DFT results

Crystal  Space group  Method  Result
CoSn(BO3)2  R-3, rhombohedral  r2SCAN+U  nearest neighbours (B–O) 1.38 Å; nearest neighbours (Sn–O) 2.07 Å; nearest neighbours (Co–O) 2.13 Å
BaGa4O7  Pmn21, orthorhombic  r²SCAN  mean linear thermal expansion (100 K) 3.7 ppm/K; mean linear thermal expansion (200 K) 5.8 ppm/K; mean linear thermal expansion (300 K) 7.1 ppm/K; mean linear thermal expansion (400 K) 7.8 ppm/K; mean linear thermal expansion (500 K) 8.1 ppm/K; mean linear thermal expansion (700 K) 8.5 ppm/K
EuGaSn  P63/mmc, hexagonal  r²SCAN  rms displacement at 298 K (Eu, c) 0.104 Å; rms displacement at 298 K (Eu, perpendicular to c) 0.108 Å; rms displacement at 298 K (Ga, c) 0.141 Å; rms displacement at 298 K (Ga, perpendicular to c) 0.094 Å; rms displacement at 298 K (Sn, c) 0.108 Å; rms displacement at 298 K (Sn, perpendicular to c) 0.095 Å
SrSnS3  Cmcm, orthorhombic  r²SCAN  rms displacement at 298 K (Sr, a) 0.092 Å; rms displacement at 298 K (Sr, b) 0.115 Å; rms displacement at 298 K (Sr, c) 0.103 Å; rms displacement at 298 K (Sn, a) 0.085 Å; rms displacement at 298 K (Sn, b) 0.094 Å; rms displacement at 298 K (Sn, c) 0.085 Å